DFT results

sapphire (Al2O3), vacancy-N pair (Va_Al–N_O), charge -3, spin 1/2, about C1 symmetry, nucleus: O with 4 Al at 1.83 to 1.97 Å, 2.67 Å from the atom with the most spin
functional: HSE
Np↑ − Np↓ in the atom's PAW sphere: 0.012 electrons

AlI* dissociation to Al* and I* on the Mo(321) surface
functional: harmonic transition-state theory on r²SCAN+rVV10//rev-vdW-DF2
remark: the same calculation in rev-vdW-DF2 missed its lab check on barriers
log10 k_fwd (s⁻¹) at 200 °C: 11.2
log10 k_fwd (s⁻¹) at 300 °C: 11.3
log10 k_fwd (s⁻¹) at 400 °C: 11.5
log10 of the backward rate constant in site⁻¹ s⁻¹ at 300 °C and unit coverages: 8.0
log10 γ at 300 °C, γ = reaction probability per gas-surface collision: 0.0

α-quartz SiO2 (No. 154), Ge-for-Si substitution (Ge_Si), μ_tot(q = 0) = 0 μB, μ_tot(q = -1) = 1 μB
functional: DD-r²SCAN
remark: the same atoms are lower as another defect; such values missed their lab check
energy released on relaxing charge state 0 from the equilibrium geometry of charge state -1 to its own: 3.07 eV

amorphous In-Ga-Zn-O (In:Ga:Zn = 5:1:6), O atom (bonded to 1 In, 1 Ga and 1 Zn at 1.81 to 2.08 Å), no defects, quench #4
functional: LAK on r²SCAN geometries
remark: such values missed their lab check; a learned potential made the glass
C_Q (e²qQ/h) of ¹⁷O: 4.91 MHz

a-InGaZnO4 (cooling rate 270 K/ps), In atom (bonded to 6 O; 3.83 Å from the defect) at an O vacancy holding one H (charge -1; as H on metal; the missing O was bonded to 1 In, 1 Ga and 2 Zn; nearest metals Zn at 1.7 Å, Zn at 1.8 Å, Ga at 1.8 Å, In at 2.6 Å and Zn at 3.3 Å)
functional: LAK on r²SCAN geometries
remark: such values missed their lab check, which had only other elements; a learned potential made the glass; it may ionize in a larger cell; metals trap two of the electrons, and in HSE06 such forms are almost never as stable as charge +1
¹¹⁵In NMR quadrupolar coupling parameter C_Q: -186 MHz

Si0.5Ge0.5(100)(2×1) surface with one hydrogen atom bonded to each end of every dimer, C atom (in C7H7O; bonded to 3 C) of reacted benzaldehyde (turned into C7H7O (with H from the slab, on Si)), surface concentration Γ = 0.82 nm⁻²
functional: r²SCAN ΔSCF on r²SCAN+rVV10 geometries
remark: its lab check passed, but had no case like this; one random arrangement of the alloy; other products may be lower
C 1s XPS binding energy referred to the vacuum level of the surface before adsorption and calibrated to a single measured peak: 289.38 eV

Pt (No. 225), isolated 0.69 nm thick (110) slab, 5 ML, T = 300 K, I ∥ [001]
functional: GGA-PBEsol
remark: not checked against measurements
width-normalized ballistic conductance: 17.0 G₀/nm
ballistic conductance normalised to cross-sectional area: 1.90 ×10¹⁵ S/m²
Sharvin conductance per unit area relative to the bulk value: 0.871
σ/σ_bulk (same constant τ): 0.667

diamond cubic Si (Fd-3m), Pt on Si's site next to interstitial H, charge +1, Cs symmetry, local vibrational mode: the highest of 2, mainly a stretch of Pt-H
functional: r²SCAN
remark: the structure may be metastable in r2SCAN; may depend on the cell's size and k-points
fraction of the mode's kinetic energy localized on the defect's H atom: 0.99
angle between ⟨111⟩ and the displacement of the defect H atom: 7 °